Task: estimate the r²SCAN+rVV10 result for K2 S4 Sr1 Th1 [P2/m].
Answer: hole mass 12° off the bc-plane normal 1.1 m_0, effective hole mass parallel to b 1.1 m_0 and hole effective mass at 12 degrees from the crystallographic c direction 3.9 m_0

Task: estimate the r²SCAN+U+rVV10 result for Tl2PbCrCl6 [P-1].
Answer: hole mass along an axis tilted 24° from [11−1] 2.1 m_0, effective hole mass along a direction 5° from the a axis 4.5 m_0 and hole mass along an axis tilted 16° from [1−1−1] 48 m_0

Task: estimate the r2SCAN result for Ag7 S6 Ta1 [Cm].
Answer: hole effective mass at 11° from the normal to the ab plane 0.48 m_0, effective hole mass along a direction 11° from the a axis 2.3 m_0 and effective hole mass parallel to b 2.8 m_0

Task: estimate the r²SCAN+rVV10 result for Ag2 Ca1 F12 [P-4m2].
Answer: valence-band hole effective mass within the ab plane 8.1 m_0 and effective mass of holes in the c direction 6.9 m_0

Q: What does r2SCAN give for F6 Ga2 Si1 [Pnnm]?
A: The effective mass of holes in the c direction is 2.3 m_0, the effective hole mass parallel to b is 5.5 m_0 and the mh* along a is 23 m_0.

Task: estimate the r²SCAN+rVV10 result for Sb2XeF12 [P21].
Answer: effective hole mass parallel to b 28 m_0

Task: estimate the r2SCAN result for F6 Ge1 Li1 Na1 [P312].
Answer: valence-band hole effective mass within the ab plane 39 m_0 and effective mass of holes in the c direction 23 m_0

Q: What does r²SCAN+U+rVV10 give for Br6 Ce1 V1 [C2/m]?
A: The hole mass along an axis tilted 11° from [10−1] is 1.8 m_0, the hole mass along an axis tilted 11° from [101] is 2.4 m_0 and the effective hole mass parallel to b is 4.7 m_0.

Task: estimate the r²SCAN+rVV10 result for C7H13CoN12 [P-1].
Answer: effective hole mass along a direction 2° from the a axis 13 m_0

Q: What does r2SCAN give for LiTiO(PO4) [P-1]?
A: The hole mass 10° off the bc-plane normal is 2.7 m_0, the hole mass along an axis tilted 22° from [011] is 9.9 m_0 and the hole mass along an axis tilted 15° from [01−1] is 27 m_0.

Q: What does r²SCAN+rVV10 give for Mn3 Rb2 Se4 [Ibam]?
A: The mh* along a is 1.6 m_0, the effective hole mass parallel to b is 3.4 m_0 and the effective mass of holes in the c direction is 23 m_0.

Task: estimate the r²SCAN+rVV10 result for NbOI3 (niobium oxytriiodide) [C2].
Answer: effective hole mass parallel to b 0.37 m_0, hole effective mass at 5° from the normal to the ab plane 4.7 m_0 and effective hole mass along a direction 5° from the a axis 39 m_0

Task: estimate the r²SCAN+U result for Bi2 Mn1 Na1 O6 [R3].
Answer: valence-band hole effective mass within the ab plane 4.1 m_0 and effective mass of holes in the c direction 5.5 m_0

Task: estimate the r2SCAN result for Na2TlGdO4 [Fmmm].
Answer: mh* along a 2.0 m_0 and effective mass of holes in the c direction 2.9 m_0

Task: estimate the r²SCAN+rVV10 result for C6H6CrN4S2 [P2_12_12_1].
Answer: effective mass of holes in the c direction 26 m_0

Q: What does r2SCAN give for Na4 Se6 Si2 Sn1 [C2]?
A: The hole mass along an axis tilted 8° from [101] is 0.61 m_0, the effective hole mass parallel to b is 1.8 m_0 and the hole mass along an axis tilted 15° from [10−1] is 2.4 m_0.